Computed values

With r²SCAN+D3(BJ), we obtain for the (110) lanthanum orthoniobate surface in Cmc2$_1$ (7.6-Å-thick slab) an electron affinity of 1.92 eV.

With optB88-vdW, we obtain for the (11-20) surface of Al4N3P in P3m1 (8.2 Å film) an electron affinity of 3.60 eV.

Calculations on a 2D form of Bi$_2$S$_2$Se in R-3m (1L nanosheet) with r²SCAN+D3(BJ) yield an electron affinity of 5.17 eV.

With r²SCAN, we obtain for the (110) Cd$_2$SeTe surface in I-42d (8.9-Å-thick slab) an electron affinity of 3.99 eV.

With HISS, we obtain for the (010) surface of Rb3Li2I5 in Immm (12.2 Å film) an electron affinity of 1.69 eV.

Calculations on the (100) Hg$_4$MgSTe$_4$ surface in I-4m2 (4.5-Å-thick slab) with HSE yield an electron affinity of 4.08 eV.

With HSE, we obtain for the (11-20) Cd$_2$CsKP$_2$ surface in P-3m1 (6.6-Å-thick slab) an electron affinity of 2.76 eV.

With GGA-PBEsol, we obtain for a sheet of Pd2GeO6 in C2/m (3 layers) an electron affinity of 6.50 eV.

Calculations on the (11-20) Cd$_2$S$_2$Se$_3$Zn$_3$ surface in R3m (6.0-Å-thick slab) with BEEF-vdW yield an electron affinity of 4.22 eV.

Calculations on the (10-10) Fr$_2$I$_6$Th surface in P-3m1 (14.5-Å-thick slab) with r²SCAN+D3(BJ)-ATM yield an electron affinity of 2.28 eV.

Calculations on the (001) surface of BaHfSe3 in Cmcm (7.8 Å film) with HISS yield an electron affinity of 3.00 eV.

Calculations on the (010) AuInTe$_3$Zr surface in P2$_1$/m (4.1-Å-thick slab) with GGA-PBEsol yield an electron affinity of 4.35 eV.

With HISS, we obtain for P substituting for C in a sheet of CoC4N2H4Cl2 (1 in 8) (remark: doubtful: the run may have ended in a false, metastable or unconverged electronic or spin state) an electron affinity of 4.27 eV.

Calculations on the (11-20) At$_3$CsK$_2$ surface in P-3m1 (10.4-Å-thick slab) with GGA-PBEsol yield an electron affinity of 2.24 eV.

Calculations on the (110) surface of BaAgAsTe3 in P21/m (11.6 Å film) with HSE yield an electron affinity of 3.02 eV.

Calculations on a sheet of SnZnSeTe in P63mc (2 layers) with DFT-LDA (remark: doubtful) yield an electron affinity of 5.46 eV.

Calculations on the (11-20) MgTe$_4$Zn$_3$ surface in P3m1 (6.5-Å-thick slab) with r²SCAN+rVV10 yield an electron affinity of 3.29 eV.

Calculations on the (100) AgO$_2$Rb surface in Cmcm (4.6-Å-thick slab) with DFT-LDA yield an electron affinity of 2.64 eV.

With HISS, we obtain for a film, in (100) orientation, of HfS$_8$Sn$_2$Zr (around 12 Å in thickness) an electron affinity of 5.26 eV.

Calculations on a neutral F vacancy (site 1 of 6) in a sheet of CaSb2F12 (30-atom cell) with HSE (remark: doubtful) yield an electron affinity of 6.62 eV.

With SG4, we obtain for the (100) HgS$_2$TeZn$_2$ surface in Imm2 (8.0-Å-thick slab) an electron affinity of 3.85 eV.

With DFT-LDA, we obtain for the (11-20) CdPb$_2$STe$_2$ surface in P-3m1 (4.3-Å-thick slab) an electron affinity of 4.18 eV.

Calculations on the (100) copper(II) niobate surface in P-1 (10.9-Å-thick slab) with HLE16 (remark: not the ground state) yield an electron affinity of 7.96 eV.

Calculations on the (001) Fe$_2$GeO$_5$ surface in Cmcm (9.4-Å-thick slab) with HSE (remark: doubtful) yield an electron affinity of 5.98 eV.